Simulation summary

| Crystal | Symmetry | Case | Method | Remark | Result |
|---|---|---|---|---|---|
| Fe3Co2Ni intermetallic | P4/mmm | Pt-on-Fe substitution (next to 4 Co, 6 Fe and 4 Ni), 16.7% Pt | DFT-LDA | - | density of states within about 0.4 eV of the Fermi energy 0.979 states/eV per atom; spin polarization around the Fermi energy -53.86 %; cell spin magnetic moment 21.71 μ_B; highest spin magnetic moment among all atomic sites 2.843 μ_B |
| Rh3Al | P63/mmc | neutral Rh vacancy, 24-atom cell | DFT-LDA | - | density of states within about 0.4 eV of the Fermi energy 1.058 states/eV per atom |
| Mo1 Nb1 S3 Se1 | - | Cl-on-S substitution (site 1 of 3) in a sheet, 8.33% Cl | DFT (PBE) | doubtful: the average over energy may be far from the value at the Fermi level itself, and can even change the other way | density of states within about 0.4 eV of the Fermi energy 0.388 states/eV per atom |
| pyrite-type nickel disulfide | - | - | SCAN | - | density of states within about 0.4 eV of the Fermi energy 0.706 states/eV per atom |
| HfTaSe4 (hafnium tantalum selenide) | - | Cl-on-Se substitution (next to 1 Hf and 2 Ta) in a sheet, under -3% of biaxial strain in its plane, 4.17% Cl | DFT (PBE) | - | density of states within about 0.4 eV of the Fermi energy 0.291 states/eV per atom |
| ordered Ti0.5Hf0.5Se2 | P-3m1 | Al-on-Hf substitution, 1 in 4 | rev-vdW-DF2 | - | density of states within about 0.4 eV of the Fermi energy 0.275 states/eV per atom |
| HfZrAuGa3 intermetallic | R3m | - | rev-vdW-DF2 | - | density of states within about 0.4 eV of the Fermi energy 0.573 states/eV per atom |
| ordered Ti0.5Hf0.5WSi2 | Pmm2 | Ge-on-Si substitution (next to 2 Hf, 6 Si, 1 Ti and 3 W), 25% Ge | PBE+SOC | doubtful: the cells may differ in a second way, such as a distortion that only some of them made, so their differences needn't come from the stated change | density of states within about 0.4 eV of the Fermi energy 0.545 states/eV per atom |
| AuAg9InSn intermetallic | P4mm | - | DFT (PBEsol) | - | density of states within about 0.4 eV of the Fermi energy 0.288 states/eV per atom |
| ordered Ga0.5Al0.5 | Pm | Cd-on-Al substitution (next to 8 Al and 4 Ga), 1 in 16 | DFT (PBEsol) | doubtful | density of states within about 0.4 eV of the Fermi energy 0.338 states/eV per atom |
| HfPtSi2 (hafnium platinum silicide) | Pmc21 | - | DFT (PBEsol) | doubtful: it relaxed to a cell whose proportions differ from the given one's by over 8% | density of states within about 0.4 eV of the Fermi energy 0.446 states/eV per atom |
| Ge1 Si1 W1 | I4mm | As-on-Ge substitution, 1 in 9 | DFT (PBEsol) | - | density of states within about 0.4 eV of the Fermi energy 0.211 states/eV per atom |
| TiW2 intermetallic | P-3m1 | Zr-on-Ti substitution, 1 in 9 | DFT (PBEsol) | - | density of states within about 0.4 eV of the Fermi energy 0.905 states/eV per atom |
| MgSnSb2 (magnesium tin antimonide) | R3m | Cu-on-Mg substitution, 14.3% Cu | rSCAN | - | density of states within about 0.4 eV of the Fermi energy 0.233 states/eV per atom |
| SrAl4 | I4/mmm | - | AM05 | - | density of states within about 0.4 eV of the Fermi energy 0.295 states/eV per atom |
| PdPtGe (palladium platinum germanide) | P1 | Si-on-Ge substitution (site 1 of 3), 1 in 9 | DFT (PBEsol) | - | density of states within about 0.4 eV of the Fermi energy 0.221 states/eV per atom |
| L11 CoPt | - | Zn-on-Co substitution, 25% Zn | r2SCAN meta-GGA | - | density of states within about 0.4 eV of the Fermi energy 0.846 states/eV per atom; spin polarization around the Fermi energy -58.57 %; cell spin magnetic moment 6.561 μ_B; highest spin magnetic moment among all atomic sites 2.067 μ_B |
| body-centered cubic gold | - | substitutional Ag impurity, 1 in 32 | DFT (PBEsol) | doubtful | density of states within about 0.4 eV of the Fermi energy 0.257 states/eV per atom |
| ordered PtS0.5Se0.75Te0.75 | P3m1 | Sb-on-Te substitution (site 2 of 3), 1 in 9 | r2SCAN+rVV10 | - | density of states within about 0.4 eV of the Fermi energy 0.264 states/eV per atom |
| rock-salt TiN | Fm-3m | - | r2SCAN meta-GGA | - | density of states within about 0.4 eV of the Fermi energy 0.408 states/eV per atom |
| ScTi3N4 (scandium titanium nitride) | Pm-3m | - | DFT (PBE) | doubtful | density of states within about 0.4 eV of the Fermi energy 0.394 states/eV per atom |
| Nb1 Se2 Te2 W1 | P3m1 | neutral Nb on the Te site (next to 3 Nb), 24-atom cell | vdW-DF2 | - | density of states within about 0.4 eV of the Fermi energy 0.309 states/eV per atom |
| Ta2W3N5 (tantalum tungsten nitride) | P-6m2 | C-on-N substitution (next to 6 Ta), 6.67% C | DFT (PBE) | - | density of states within about 0.4 eV of the Fermi energy 0.373 states/eV per atom |
| RuNiAl2 intermetallic | Fm-3m | Mn-on-Ni substitution, 1 in 8 | DFT (PBE) | - | density of states within about 0.4 eV of the Fermi energy 0.421 states/eV per atom |
| TaWS4 (tantalum tungsten sulfide) | P-6m2 | - | WC | - | density of states within about 0.4 eV of the Fermi energy 0.332 states/eV per atom |
| ordered Hf0.5Zr0.5Se0.5Te1.5 | P3m1 | - | DFT-LDA | - | density of states within about 0.4 eV of the Fermi energy 0.305 states/eV per atom |
| 1T-TiTe2 | P-3m1 | neutral H interstitial, 27-atom cell | rev-vdW-DF2 | - | density of states within about 0.4 eV of the Fermi energy 0.517 states/eV per atom |
| ThRu2Ge2 (thorium ruthenium germanide) | I4/mmm | - | rVV10 | - | density of states within about 0.4 eV of the Fermi energy 0.474 states/eV per atom |
| zirconium trichloride | P63/mcm | - | DFT-LDA | doubtful | density of states within about 0.4 eV of the Fermi energy 0.293 states/eV per atom |
| C4 Mo3 Si2 Ta3 | P-3m1 | vanadium-on-Mo substitution (3-fold site), 16.7% V | DFT (PBEsol) | - | density of states within about 0.4 eV of the Fermi energy 0.567 states/eV per atom |
| Ga1 In1 N1 Sb1 | R3m | neutral Ga on the In site, 28-atom cell | revTPSS | - | density of states within about 0.4 eV of the Fermi energy 0.246 states/eV per atom |
| C1 Ge1 Si6 Sn4 | Pm | - | r2SCAN meta-GGA | doubtful | density of states within about 0.4 eV of the Fermi energy 0.164 states/eV per atom |